{"formula": "formation of Mo(BCl2O)Cl5 from MoOCl4 and BCl3 via gas-phase addition", "xc": "CCSD(T)//ωB97X-D3(BJ)", "remark": "not checked against measurements; its basis overbinds saddles with such heavy atoms, so the barrier is probably too low", "ΔHTS (298 K, singlet, step 1 of 2, vs. separated reactants) [kJ mol⁻¹]": 53.0}
{"formula": "Ru(0001)-p(2×2)-O (θ = 1/4, hcp sites)", "case": "Al atom (in C3H9AlN; bonded to N, and to O and 2 Ru of the surface) of reacted AlH3(NMe3) (split into C3H11AlN (on O and Ru) and H (on Ru)), surface coverage 0.99 nm⁻²", "xc": "PBEsol ΔSCF on r²SCAN+rVV10 geometries", "remark": "its lab check passed, but had no case like this; its calibration, in a metal, may not carry over; other products may be lower", "Al 2p3/2 core-level binding energy (CLBE, Fermi-level reference, aligned to one measured peak) [eV]": 72.87}
{"formula": "low-density amorphous structure of InGaZnO4 at 5.53 grams per cubic centimetre", "case": "O atom (of a hydroxyl; neighbours In at 2.26 Å (which has 6 O), In at 2.30 Å (6 O), In at 2.46 Å (6 O); H at 0.970 Å; 0.97 Å from the defect) at interstitial H (charge -1; as a hydroxyl; nearest metals In at 2.5 Å, In at 2.7 Å, Zn at 2.7 Å, In at 2.7 Å and In at 2.9 Å)", "xc": "LAK ΔSCF on r²SCAN geometries", "remark": "a learned potential made the glass; metals trap two of the electrons, and in HSE06 such forms are almost never as stable as charge +1; includes a lasting rearrangement of the glass; without the cell's charged background, about 0.2 eV higher per unit of positive charge", "O 1s XPS binding energy shift vs. the mean over O atoms in the defect-free film [eV]": 0.85}
{"formula": "Hf2Pt3", "sg": "I4/mmm", "case": "r2SCAN-optimized geometry", "xc": "PBEsol + Boltzmann transport with a constant mean free path", "remark": "the same calculation in r2SCAN missed its lab check; the lattice has imaginary phonons at 295 K in one or more functionals", "apparent carrier concentration from the magnitude of the mean Hall coefficient at 295 K [×10²² cm⁻³]": 8.60, "carrier Hall mobility normalised to a mean free path of 1 nm at 295 K [cm2/V·s]": 0.548}
{"formula": "vitreous SiO2", "case": "one H2O molecule, at the bottleneck of one simulation cell, within a ring of 8 Si and 8 O, centered 2.16 Å from the nearest atom of the unperturbed glass, shortest contact H···O 2.00 Å", "xc": "r²SCAN on r²SCAN+rVV10 geometries", "remark": "the same calculation in r2SCAN+rVV10 missed its lab check on average over such films; a learned potential made the glass", "overall permeation barrier along the optimal minimum-energy path (MEP) through the glass, referenced to the isolated gas species [eV]": 0.30, "ETS − E_min for diffusion (TS: highest point of the easiest path through the glass, min: lowest-energy site) [eV]": 0.65}
{"formula": "gas-phase C2F5CH2OH fragmentation yielding CF3CF2CH2 and OH", "case": "parent molecule: 2,2,3,3,3-pentafluoro-1-propanol", "xc": "r²SCAN-D4//ωB97X-D3(BJ)", "remark": "not checked against measurements", "bond dissociation energy at 0 K [eV]": 3.70}
{"formula": "aminated monoclinic HfO2(001), with 3.8 bridging NH2 and 3.8 bridging OH per nm²", "case": "etch step *Hf + *OH + HF(g) + NH3(g) → *Hf-F + H2O(g) + NH3(g) (HF turning OH into H2O, with NH3 as the proton's relay), surface area of 1.06 nm² per cell", "xc": "r²SCAN+rVV10", "remark": "other bonds change too; the surface is metastable, as it has a lower form", "reaction ZPE change, ΔZPE_rxn (separated products minus separated reactants) [eV]": 0.00}
{"formula": "Si(100)-(2×1), with one OH and one H on each dimer, and every OH on the same side of the row", "case": "reaction Si-H* + MoO2Cl2 → Si-(MoO2Cl2·H)*, 1.18 nm² cell", "xc": "r²SCAN+rVV10", "dTS(H–Mo) of the bond formed in the reaction [angstrom]": 1.85, "dTS(O–Si) of the bond formed in the reaction [angstrom]": 1.99, "dTS(Si–H) of the bond cleaved in the reaction [angstrom]": 1.68, "lower bound on the imaginary frequency of the transition state [1/cm]": 77}
{"formula": "bare Mo(110) surface", "case": "surface Mo atom (bonded to 10 Mo, and to C of the adsorbate; level with the adsorbate-free surface's top heavy atom) beside intact adsorbed 1,2,4-triazole, surface coverage 0.89 nm⁻²", "xc": "r²SCAN ΔSCF on r²SCAN+rVV10 geometries", "remark": "its lab check passed, but had no case like this", "Mo 3d5/2 core-level binding energy (CLBE, Fermi-level reference, aligned to one measured peak) [eV]": 227.70, "ΔBE(Mo 3d5/2) vs. the substrate peak [eV]": -0.20, "Mo 3d5/2 initial-state shift vs. the substrate line [eV]": -0.09, "final-state contribution to the Mo 3d5/2 core-level shift relative to the substrate peak [eV]": -0.11}
{"formula": "a-SiCN:H with 39 at.% H (modeled as Si36N22C28H54)", "case": "reaction Si-N + NH3 → Si-NH2 + H-N of one molecule with one Si-N bond, at one 1.72 Å bond picked as typical, with the attacked Si bonded to 2 N and 2 C, and the leaving N to 3 Si at angles of 113° and 121° to the bond, with the molecule beside it, before it reacts", "xc": "r²SCAN+rVV10", "remark": "the glass is a bond-switching model", "separation between the Si under attack and the departing N [angstrom]": 1.73, "distance of the molecule's nitrogen atom from the attacked silicon atom [angstrom]": 4.88, "distance between the N of the molecule and the transferred H [angstrom]": 1.02, "distance d(N–H) between the leaving and transferred atoms [angstrom]": 4.29}
{"formula": "a-In–Ga–Zn–O with cation ratio In:Ga:Zn = 2:3:1", "case": "Ga atom (bonded to 5 O; 3.97 Å from the defect) at an O vacancy holding two H (charge 0; as two H on metals; the missing O was bonded to 1 In and 2 Ga; nearest metals Ga at 1.8 Å, In at 2.1 Å, Ga at 2.5 Å, Zn at 3.3 Å and Ga at 3.4 Å)", "xc": "LAK on r²SCAN geometries", "remark": "such values missed their lab check; a learned potential made the glass", "C_Q(⁷¹Ga) [MHz]": 15.6}
{"formula": "wurtzite AlN alloyed with Sc at 33.3% of the cation sites", "case": "0 GPa, one Al32Sc16N48 quasirandom supercell, spatially uniform +P to −P switching through P6_3/mmc", "xc": "DFT (LDA)", "remark": "the same calculation in r2SCAN+rVV10 missed its lab check; real films switch at far lower fields", "intrinsic coercive field from max. dE/dP along the path, forward switching [MV/cm]": 8.3, "homogeneous-switching coercive field from the path's steepest slope, backward [MV/cm]": 8.2}
{"formula": "reaction Ni(acac)2(g) + 2 SiH4(g) → NiSi2(s) + 3 C2H2(g) + 4 CO(g) + 8 H2(g)", "case": "acac: acetylacetonate", "xc": "r²SCAN+rVV10//rev-vdW-DF2", "remark": "this method missed its lab check, putting depositions too far uphill", "reaction energy from total electronic energies [eV]": 13.17, "Gibbs free energy change at 200 °C for gaseous reactants and products each at 1 bar [eV]": 3.66, "Gibbs free energy change at 300 °C for gaseous reactants and products each at 1 bar [eV]": 1.99, "Gibbs free energy change at 400 °C for gaseous reactants and products each at 1 bar [eV]": 0.31}
{"formula": "the gas-phase reaction AlHI2 → AlI2 + H", "xc": "CCSD(T)//PBE0-D3(BJ)", "remark": "not checked against measurements", "reaction enthalpy at 298 K [kJ mol⁻¹]": 336.8}
{"formula": "surface decomposition of BBB* to B2* + B* on the Si termination of TiSi2(111) in the C54 phase", "xc": "RPBE//rev-vdW-DF2", "remark": "not checked against measurements; the surface itself rearranges", "reaction energy at infinite separation of the adsorbed species [eV]": -0.24}
{"formula": "wurtzite GaN with B on 4.17% of the cation sites", "case": "(0001) film at -1% biaxial strain, one quasi-random Ga46B2N48 cell, lowest unconstrained path found for polarization reversal in 48 formula units", "xc": "HSE06 on r²SCAN+rVV10 geometries", "remark": "not checked against measurements", "energy barrier to polarisation reversal, ΔEb [meV per formula unit]": 111.7}
{"formula": "pristine W(110)", "case": "reaction Hf(OiPr)4 → C12H27HfO4* + H* (by C-H scission; Hf(OiPr)4 = tetraisopropoxohafnium) at a full inhibitor layer of bis(dimethylamino)dimethylsilane (bound by SiMe2(NMe2)2 → SiC4H12N* + C2H6N*; 1.3 per nm²), surface cell area 1.48 nm², p = 10 Pa", "xc": "transition-state theory on r²SCAN+rVV10", "remark": "not checked against measurements; an unconfirmed saddle; the inhibitors move aside, over an unknown barrier; with estimated vibrations", "Ea(from adsorbed state, 250 °C) in the Arrhenius rate law [eV]": 1.18, "log10 of the frequency factor for reaction of the adsorbed molecule in s⁻¹ at 250 °C": 9.6, "log10 of the forward rate constant from the adsorbed state (s⁻¹) at 250 °C": -1.8, "log10 of the backward rate constant (s⁻¹) at 250 °C": 3.7, "log10 of the reactive uptake coefficient at 250 °C": -13.4}
{"formula": "4H-SiC", "case": "Ti-vacancy pair (Ti_Si–V_C), on a hexagonal C lattice site and a quasi-cubic Si lattice site, total spin moment 1 μB in the -1 charge state and 0 μB in the -2 charge state", "xc": "DFT (r2SCAN)", "remark": "such energies were too low in their lab check", "Eem for electron capture at q = -1 (vertical, if radiative) [eV]": 0.10, "vertical electron photoionization energy of the defect in charge state -2 [eV]": 0.91, "Eem^vert (h⁺ capture, initial q = -2) [eV]": 1.69, "vertical excitation energy from the VBM to the defect level, initial charge state -1 [eV]": 2.50}
{"formula": "amorphous In-Ga-Zn oxide (In:Ga:Zn = 3:1:2)", "case": "O atom (bonded to 2 In and 1 Zn; 2.93 Å from the defect) at interstitial H (charge -1; as H on metal; nearest metals Zn at 1.7 Å, In at 1.9 Å, In at 2.8 Å, Zn at 3.0 Å and Zn at 3.2 Å)", "xc": "HSE06 on r²SCAN geometries", "remark": "such values missed their lab check; a learned potential made the glass; usually not the lowest form at this charge; includes a lasting rearrangement of the glass", "C_Q (e²qQ/h) of ¹⁷O [MHz]": 4.39}
{"formula": "pristine Cu(111)", "case": "reaction SiH3(nBu) → SiH2(nBu)* + H* (SiH3(nBu) = butylsilane), surface cell area 0.88 nm², p = 10 Pa", "xc": "transition-state theory on r²SCAN+rVV10", "remark": "this method missed its lab check on sticking probabilities; assumes that the H is carried off; no saddle was found", "lg(r_net / s⁻¹) per site, competing pathways excluded, T = 150 °C": 4.4, "lg(r_net / s⁻¹) per site, competing pathways excluded, T = 250 °C": 4.4, "lg(r_net / s⁻¹) per site, competing pathways excluded, T = 350 °C": 4.4, "lg(r_net / s⁻¹) per site, competing pathways excluded, T = 450 °C": 4.3}
{"formula": "dissociation of adsorbed AlHF into adsorbed AlF and H on the Al/Ni-terminated NiAl(110) surface", "xc": "optB88-vdW//rev-vdW-DF2", "remark": "this method puts whole depositions too far uphill", "reaction energy at infinite separation of the adsorbed species [eV]": -0.15}
{"formula": "an isolated pair of neutral Zn and Y atoms", "case": "lowest electronic state found, relative to the separate atoms", "xc": "scalar-relativistic MP2", "remark": "not checked against measurements", "E_int at R = 0.4 Å [eV]": 3557.4, "E_int at R = 0.45 Å [eV]": 2535.0, "E_int at R = 0.5 Å [eV]": 1854.6, "E_int at R = 0.6 Å [eV]": 1043.5, "E_int at R = 0.7 Å [eV]": 569.7, "E_int at R = 0.8 Å [eV]": 329.0}
{"formula": "gas-phase dissociative ionization e⁻ + SnCl2(PMe3) → SnCl2⁺ + PMe3 + 2 e⁻", "xc": "r²SCAN-D4//ωB97X-D3(BJ)", "remark": "not checked against measurements", "Eth (thermochemical, 0 K) [eV]": 10.99}
{"formula": "a free-standing (001) film of 6 cation layers cut from monoclinic (P21/c) ZrO2", "case": "with 2 × (O replaced by 2 F) on each face per 27 Å² cell", "xc": "PBEsol on r²SCAN+rVV10 geometries", "remark": "not checked against measurements", "γ_surf (mean of both faces, relative to the crystal and free HF and H2O at 0 K) [J m-2]": -0.9, "relative energy ΔE with the bulk m-phase (P21/c) and isolated HF and H2O at 0 K as reference states [meV per cation]": -254.8, "total-energy change per oxygen atom of the bare film replaced by 2 F, with uptake of HF and release of H2O (exothermic if negative) [eV]": -2.060, "absolute value of the vacuum-level discontinuity across the film [eV]": 0.00}
{"formula": "CuAl2", "sg": "I4/mcm", "case": "H at an interstitial site, a further low-energy defect structure, 2 Al adjacent to the H atom, which lies 1.40 Å from the closest ideal Al site", "xc": "DFT (r2SCAN)", "closest H-Al contact [angstrom]": 1.65}
{"formula": "amorphous In-Zn-O with In:Zn = 1:1", "case": "O atom (bonded to 1 In and 3 Zn; 2.97 Å from the defect) at an O vacancy (charge 0; the missing O was bonded to 4 In; nearest metals In at 1.7 Å, In at 2.2 Å, In at 2.3 Å, In at 2.6 Å and Zn at 3.1 Å)", "xc": "DFT (r2SCAN)", "remark": "such values missed their lab check; a learned potential made the glass; includes a lasting rearrangement of the glass", "C_Q (e²qQ/h) of ¹⁷O [MHz]": 3.04, "electric field gradient asymmetry parameter": 0.62}
{"formula": "hexagonal GaN", "case": "Ti at an interstitial site, charge +1, spin 3/2, about C3v symmetry, nucleus: Ti with 6 N at 2.18 to 2.38 Å and 6 Ga at 2.34 to 2.56 Å, part of the defect and with the most spin", "xc": "hybrid DFT (HSE06)", "remark": "transition-metal guests' couplings missed their lab check; the ground state is unsure; much of the isotropic part may be the PAW potential's error; the orbital term is left out, and may be large", "⁴⁷Ti hyperfine matrix eigenvalue with the smallest absolute value [MHz]": 24.0, "principal titanium-47 hyperfine parameter of intermediate magnitude [MHz]": 25.6, "⁴⁷Ti principal hyperfine coupling constant (largest in magnitude) [MHz]": 25.6, "core spin-polarisation contribution to the ⁴⁷Ti Fermi contact term [MHz]": 35.4}
{"formula": "vacant O site near the interface of amorphous Al2O3 on bixbyite-phase In2O3(001)", "case": "5.2 Å into the amorphous Al2O3 from interface 1, total charge 0, reaction: the O vacancy + H2 → 2 H on its cations", "xc": "DFT (r2SCAN)", "remark": "one path at one site in one model; only H's modes are counted; not checked against measurements", "zero-point energy contribution to the forward reaction barrier for hydrogen (¹H) [eV]": -0.022, "zero-point energy correction to the forward activation energy, with deuterium [eV]": -0.016, "zero-point correction to the reverse barrier with hydrogen [eV]": -0.033, "ΔZPE of the reverse barrier with deuterium [eV]": -0.024, "ZPE(final state) − ZPE(initial state), H isotope [eV]": 0.011, "difference in zero-point energy between products and reactants, with deuterium [eV]": 0.008}
{"formula": "complex of Al(C2H5)Cl2 with Zn(C2H5)Cl formed when AlCl3 and Zn(C2H5)2 exchange ligands in the gas phase", "case": "singlet spin state", "xc": "PBE0-D3(BJ)//ωB97X-D3(BJ)", "remark": "not checked against measurements", "enthalpy change from the free reactants at 298 K [kJ mol⁻¹]": -142.5}
{"formula": "gaseous FeBr(CO)4⁺", "case": "singlet, cation of: bromotetracarbonyliron", "xc": "ωB97X-D3(BJ)", "remark": "a ground state's spin is unsure", "zero-point energy [eV]": 0.961}
{"formula": "gaseous methyltrioxorhenium (ReO3Me)", "case": "Re atom (bonded to 3 O and C), molecule in isolation", "xc": "PBEsol ΔSCF on r²SCAN+rVV10 geometries", "remark": "its lab check passed, but lacked some of these elements; its calibration, in a metal, may not carry over; less sure for a transition metal in a compound", "Re 4f7/2 XPS binding energy on the vacuum scale with single-line experimental calibration [eV]": 52.36}
{"formula": "a-In–Ga–Zn–O with cation ratio In:Ga:Zn = 3:1:1", "case": "Ga atom (bonded to 4 O; 3.22 Å from the defect) at an O vacancy holding one H (charge +1; as H on metal; the missing O was bonded to 2 In and 1 Zn; nearest metals In at 1.9 Å, In at 2.2 Å, Zn at 3.0 Å, Ga at 3.2 Å and In at 3.7 Å)", "xc": "HSE06 on r²SCAN geometries", "remark": "such values missed their lab check; a learned potential made the glass; includes a lasting rearrangement of the glass", "C_Q(⁷¹Ga) [MHz]": -19.5}